r²SCAN+rVV10 gives a short-circuited Cr(001)/PbTiO3(001)/Cr(001) capacitor with a tetragonal P4mm film (16 cation planes thick, ending in TiO2 below and PbO above, bcc Cr strained to fit the film, abrupt single-domain model, polarized away from the top interface, at the interface that the polarization points toward) (remark: not checked against measurements) an areal number density of film O to electrode Cr contacts of 13.3 per nm², a smallest interatomic separation between film-side O and electrode-side Cr of 1.94 angstrom, an avg. contact length, film O to electrode Cr of 1.94 angstrom, an areal number density of film Ti to electrode Cr contacts of 33.2 per nm², a smallest interatomic separation between film-side Ti and electrode-side Cr of 2.62 angstrom and an avg. contact length, film Ti to electrode Cr of 2.72 angstrom.
harmonic transition-state theory on rev-vdW-DF2 predicts that the reaction Ru(PhEt)(chd)* → Ru(cyclo[C(CH2CH2)CHCHCHCHCH])(chd)* + H* on Ru(10-15) precovered with 5.9 CO per nm² (1.69 nm² cell, PhEt: ethylbenzene, chd: 1,3-cyclohexadiene) (remark: this method missed its lab check on clean surfaces' barriers; may be too fast, as any rise to the separated fragments isn't counted) has a log10 of the probability of reaction per impinging gas molecule at 300 °C, provided the layer does not block it of 0.0.
DFT-LDA predicts that perovskite CaTiO3 with 1 La for Ca and 1 Sc for Ti in 8 formula units (one quasi-random cell, stress-free, space group P1) (remark: not checked against measurements) has a computed electronic band gap of 2.26 eV.
r²SCAN ΔSCF on r²SCAN+rVV10 geometries predicts that an S atom (in F3S; bonded to 3 F, and to N of the surface) of reacted SF6 (split into F3S (on N), F (on N) and 2 × F (on Ga)) on GaN(10-10) (clean surface) (coverage 1.01 per nm²) (remark: not checked against measurements; other products may be lower; less sure, as electrons probably drifted into a level that the hole pulls down) has a S 2p3/2 core-level shift with respect to S bound to 6 F atoms in gaseous SF6 of -7.03 eV and a final-state relaxation contribution to the S 2p3/2 chemical shift from sulfur bonded to 6 fluorine atoms in the free SF6 molecule of -2.83 eV.
r²SCAN+rVV10 gives the etch step (*Si)3SiBr + Cl(g) → Si-Cl-Si, with the radical bridging the two atoms whose bond has parted (Cl• breaking the Si-Si back bond) on Si(111) whose top-layer Si atoms each carry one Br (1.15 nm² cell) (remark: the gas has taken charge in one state, which semilocal DFT tends to put too low; without the halogen atom's spin-orbit coupling) a ΔZPE of adsorption before reaction of 0.01 eV.
r²SCAN predicts that 3C-SiC (space group F-43m) doped with 3.0×10²¹ cm⁻³ Pb occupying 6.25% of the Si sites (periodic array of neutral dopants, at the undoped r2SCAN lattice, no spin-orbit coupling) (remark: not checked against measurements) has a v_doped/v_undoped (conduction band velocity, supercell folding corrected, at the filling level for one electron per dopant) of 0.97, a retained spectral weight (unfolded conduction band, at the level for 1 electron/dopant) of 94 %, a relative Pb weight in conduction-band states at the one-electron-per-dopant filling level of 6.3 % and a replaced-atom character of the undoped conduction band at the energy corresponding to a filling of one electron per dopant of 4.7 %.
B3LYP-D4/C-PCM predicts that the oxidation of the Si–Si bond in the silicon cluster model SiH2(SiH3)-SiH3 by HO2⁻ in aqueous solution (no further explicit waters, etchant at 1 mol/L, multistep oxidation) (remark: this method missed its lab check; with so few waters the barrier may be far off) has a rise in G at 25 °C evaluated between the same two points as the ωB97M-V barrier of 14.2 kJ mol⁻¹.
PBE0-D3(BJ)/SMD//B3LYP-D4 gives the aqueous cleavage of the Si-O bond of Si(OSi(OH)3)F2-OSi(OH)3 (a cluster model of SiO2) by acid hydrolysis with H3O⁺ (3 further explicit waters, etchant at 1 mol/L, associative path) (remark: this method missed its lab check; probably too high, as the hydronium must stay beside the bond) a Gibbs energy ΔG at 25 °C of the third intermediate (an adduct) referenced to infinitely separated reactants of 70.4 kJ mol⁻¹, a fourth transition-state free energy with respect to infinitely separated reactants (silicon–oxygen bond cleavage, 25 °C) of 73.7 kJ mol⁻¹ and a Gibbs free energy change from the separated reactants to the product complex at 25 °C of 42.0 kJ mol⁻¹.
HSE06 on r²SCAN geometries predicts that an O atom (bonded to 2 Ga and 1 Zn; 3.65 Å from the defect) at interstitial H (charge -1; as H on metal; nearest metals Ga at 1.5 Å, Zn at 2.1 Å, Ga at 2.7 Å, Zn at 2.9 Å and Ga at 3.1 Å) in amorphous Ga-Zn mixed oxide with a molar Ga-to-Zn ratio of 1:1 (remark: such values missed their lab check; a learned potential made the glass; usually not the lowest form at this charge) has a ¹⁷O QCC (C_Q) of 5.48 MHz.
optB88-vdW//rev-vdW-DF2 predicts that I transfer to the surface (SiH2I2* → SiH2I* + I*) on the Si-terminated NiSi2(111) slab with a preadsorbed Cl layer of 8.7 atoms nm⁻² (1.15 nm² cell) (remark: the same calculation in rev-vdW-DF2 missed its lab check on clean surfaces' barriers; the surface itself rearranges; the layer rearranges into a higher form than its reference, and a lower one may exist; an adsorbed state may be short-lived; the barrier may be too high, as the path starts above the reactants' lowest state) has an activation energy of the reverse reaction from the separately adsorbed products of 1.06 eV.
r²SCAN+rVV10 predicts that anatase TiO2(101), fluorinated (5.2 terminal + 5.2 bridging F nm⁻²), with 1.7 O nm⁻² each exchanged for 2 F (1.16 nm² cell) (remark: a rebuilt layer, which a real surface needn't reach) has a mean net Bader charge before modification, lifted surface Ti atoms bonded to 2 added F atoms of 2.42 e, a mean net Bader charge after modification, lifted surface Ti atoms bonded to 2 added F atoms of 2.48 e, a mean length of the intact back bonds to F before the modification (lifted surface Ti bonded to 2 F of the added atoms) of 1.992 Å and a mean length of the intact back bonds to F after the modification (lifted surface Ti bonded to 2 F of the added atoms) of 2.052 Å.
DD-PBE0 on HSE06 geometries gives a Li-for-Ga substitution in β-Ga2O3 (#12) (charge -1, spin 1/2, on the Ga site with 4 O at a mean 1.84 Å, about Cs symmetry, nucleus: Ga with 4 O at 1.83 to 1.86 Å, 4.27 Å from the atom with the most spin) an e²qQ/h for ⁶⁹Ga of 15.8 MHz and an integrated spin magnetization in the atom's Voronoi volume of 0.000 electrons.